First-principles data

We ran BEEF-vdW on a neutral O vacancy (next to 4 Mg and 2 V) in Mg3VO4 (space group P2/c) (32-atom cell) and found that its total spin magnetic moment of the cell is 0.000 μ_B and its maximum spin magnetic moment on a single atom is 2.457 μ_B.

We ran DFT (r2SCAN) on a Cl dopant on an O site (site 1 of 3) in Al3TbB4O12 (space group R32) (on 1 of 24 sublattice sites) and found that its total spin magnetic moment of the cell is 11 μ_B and its maximum spin magnetic moment on a single atom is 5.370 μ_B.

We ran BEEF-vdW on a Te dopant on an At site in YLiFr2At6 (space group I4/mmm) (on 1 of 18 sublattice sites) and found that its total spin magnetic moment of the cell is 1 μ_B and its maximum spin magnetic moment on a single atom is 0.366 μ_B.

When Pd substituting for Ag in chalcopyrite AgAlSe2 (space group I-42d) (1 in 10) is calculated with AM05, the total spin magnetic moment of the cell is 0.999 μ_B and the maximum spin magnetic moment on a single atom is 0.495 μ_B.

When a Cl dopant on a Se site (6-fold site) in ZrPbK2Se4 (space group P2/m) (on 1 of 16 sublattice sites) is calculated with DFT-PBEsol, the total spin magnetic moment of the cell is 1 μ_B and the maximum spin magnetic moment on a single atom is 0.219 μ_B.

We ran r²SCAN+D3(BJ) on P substituting for Se in TeOSe (space group P21/m) (1 in 8) and found that its total spin magnetic moment of the cell is 1 μ_B and its maximum spin magnetic moment on a single atom is 0.506 μ_B.

We ran DFT (r2SCAN) on neutral Li at an interstitial site in VPbAsO6 (space group P312) (27-atom supercell) and found that its total spin magnetic moment of the cell is 1 μ_B and its maximum spin magnetic moment on a single atom is 0.312 μ_B.

When neutral interstitial H in Engel's salt (KMgH9C2O10) (46-atom supercell) is calculated with DFT (r2SCAN), the total spin magnetic moment of the cell is 1 μ_B.

We ran DFT-PBEsol on a Ta dopant on a Sc site (next to 8 Co) in Co3RuSc4 (space group P4/mmm) (on 1 of 16 sublattice sites) (remark: doubtful) and found that its total spin magnetic moment of the cell is 0.914 μ_B.

When an As dopant on a S site (site 5 of 8) in ordered Hg0.25Zn0.75S (space group Pm) (on 1 of 16 sublattice sites) is calculated with PBEsol+D3(BJ) (remark: doubtful), the total spin magnetic moment of the cell is 0.332 μ_B and the maximum spin magnetic moment on a single atom is 0.125 μ_B.

When a neutral K vacancy in MnKCl3 (space group P2_1/m) (30-atom supercell) is calculated with LDA+U (remark: not the ground state), the total spin magnetic moment of the cell is 29 μ_B and the maximum spin magnetic moment on a single atom is 4.682 μ_B.

We ran DFT (r2SCAN) on a Si dopant on an Al site (site 2 of 2) in TiAl4GeO10 (space group Amm2) (Si doping level: 25%) (remark: doubtful: the moment doesn't fit the electron count, so bands are partly filled on this k-mesh) and found that its total spin magnetic moment of the cell is 0.723 μ_B and its maximum spin magnetic moment on a single atom is 0.341 μ_B.

We ran DFT (r2SCAN) on V substituting for Zn in CdZnTe2 (space group P3m1) (1 in 9) and found that its total spin magnetic moment of the cell is 3 μ_B and its maximum spin magnetic moment on a single atom is 2.707 μ_B.

We ran AM05 on Bi substituting for Te in HgZn3Se3Te (space group P3m1) (1 in 4) (remark: doubtful: the moment doesn't fit the electron count, so bands are partly filled on this k-mesh) and found that its total spin magnetic moment of the cell is 0.664 μ_B and its maximum spin magnetic moment on a single atom is 0.127 μ_B.

When Co substituting for Cu in delafossite YCuO2 (space group R-3m) (1 in 7) is calculated with HLE17, the total spin magnetic moment of the cell is 1.997 μ_B and the maximum spin magnetic moment on a single atom is 1.973 μ_B.

We ran DFT (r2SCAN) on a Sc dopant on a Hf site in SnHfO4 (space group I-4m2) (on 1 of 5 sublattice sites) and found that its total spin magnetic moment of the cell is 1 μ_B and its maximum spin magnetic moment on a single atom is 0.114 μ_B.

We ran DFT (r2SCAN) on a C dopant on a P site in Na2FrP (space group Pmmn) (on 1 of 8 sublattice sites) and found that its total spin magnetic moment of the cell is 1.074 μ_B and its maximum spin magnetic moment on a single atom is 0.742 μ_B.

We ran DFT (LDA) on a neutral Sn vacancy (site 1 of 4) in a sheet of ordered Mg0.5Zn0.5Sn2O3 (36-atom supercell) and found that its total spin magnetic moment of the cell is 2 μ_B and its maximum spin magnetic moment on a single atom is 0.465 μ_B.

When a neutral Sc vacancy in Cu2Sc2Sr3O5Se2 (space group I4/mmm) (28-atom supercell) is calculated with vdW-DF (remark: doubtful: the moment doesn't fit the electron count, so bands are partly filled on this k-mesh), the total spin magnetic moment of the cell is 0.787 μ_B and the maximum spin magnetic moment on a single atom is 0.336 μ_B.

We ran rVV10 on a Cl dopant on a S site in In6Se5S (space group P3m1) (on 1 of 4 sublattice sites) (remark: doubtful) and found that its total spin magnetic moment of the cell is 0.333 μ_B and its maximum spin magnetic moment on a single atom is 0.031 μ_B.

When a neutral B vacancy in GaCrB2O6 (space group R-3) (40-atom supercell) is calculated with DFT (r2SCAN), the total spin magnetic moment of the cell is 9 μ_B and the maximum spin magnetic moment on a single atom is 2.865 μ_B.

When an Al dopant on a Ga site in GaCrSe3 (space group P-1) (on 1 of 6 sublattice sites) is calculated with r²SCAN+rVV10, the total spin magnetic moment of the cell is 18 μ_B and the maximum spin magnetic moment on a single atom is 3.048 μ_B.

When a neutral H vacancy in Y2SSeH2 (space group P-3m1) (54-atom cell) is calculated with DFT (r2SCAN), the total spin magnetic moment of the cell is 1 μ_B and the maximum spin magnetic moment on a single atom is 0.071 μ_B.

When a Pd dopant on a Zn site in ZnGeO3 (space group Pnma) (on 1 of 8 sublattice sites) is calculated with mBEEF, the total spin magnetic moment of the cell is 2 μ_B and the maximum spin magnetic moment on a single atom is 1.376 μ_B.

We ran PBEsol+SOC on a neutral Al vacancy in Al2Sc3YN6 (space group P2/m) (24-atom supercell) (remark: doubtful: the moment doesn't fit the electron count, so bands are partly filled on this k-mesh) and found that its total spin magnetic moment of the cell is 1.721 μ_B, its maximum spin magnetic moment on a single atom is 0.323 μ_B and its maximum magnitude of the site-projected orbital moment is 0.001 μ_B.

When a neutral Ta vacancy in Ta2SrBa3O9 (space group P6_3/m) (30-atom supercell) is calculated with PBEsol+SOC (remark: doubtful: the cell, or its vacuum, may be too small for this result), the total spin magnetic moment of the cell is 1.002 μ_B and the maximum spin magnetic moment on a single atom is 0.306 μ_B.

When a neutral O vacancy (site 3 of 3) in V2O5 (space group Fdd2) (28-atom cell) is calculated with DFT (LDA), the total spin magnetic moment of the cell is 2 μ_B and the maximum spin magnetic moment on a single atom is 1.003 μ_B.

When a Cr dopant on a Si site (site 3 of 3) in SrSiO3 (space group P-1) (on 1 of 6 sublattice sites) is calculated with r²SCAN+rVV10, the total spin magnetic moment of the cell is 2 μ_B and the maximum spin magnetic moment on a single atom is 1.549 μ_B.

When a Ni dopant on a Fe site in FeRb3O3 (space group C2/m) (on 1 of 4 sublattice sites) is calculated with DFT (r2SCAN), the total spin magnetic moment of the cell is 2 μ_B and the maximum spin magnetic moment on a single atom is 3.683 μ_B.

When an As dopant on a Zn site (6-fold site) in TiZn2O4 (space group P4_322) (on 1 of 8 sublattice sites) is calculated with DFT-PBEsol (remark: doubtful), the total spin magnetic moment of the cell is 0.215 μ_B and the maximum spin magnetic moment on a single atom is 0.058 μ_B.

We ran DFT-PBEsol on a Cr dopant on a Si site (site 2 of 2) in two-layer pseudowollastonite (CaSiO3) (on 1 of 6 sublattice sites) and found that its total spin magnetic moment of the cell is 2 μ_B.

We ran DFT-PBEsol on a neutral B vacancy (site 1 of 2) in Cd3B2O6 (space group P-1) (44-atom supercell) and found that its total spin magnetic moment of the cell is 1 μ_B and its maximum spin magnetic moment on a single atom is 0.279 μ_B.